First-principles data

monoclinic Ag3 F7 Sn1 (space group #8) by HSE06 => calculated band gap Eg 2.75 eV